Simulation summary

r²SCAN+rVV10 predicts that the reaction O-SiF3* + H2O → O-SiF2(OH)* + HF (co-reactant's ligand exchange; following O-H* + SiF4 → O-SiF3* + HF; the grafted Si is bonded to one O of the surface) on OH-terminated α-cristobalite SiO2(101) with 4.9 OH nm⁻² as single silanols (lateral cell size 1.63 nm²) (remark: charges from the smooth valence density) has a Bader atomic charge on the reacting Si centre at the saddle point of 3.28 e and a Bader atomic charge on the reacting F centre at the saddle point of -0.80 e.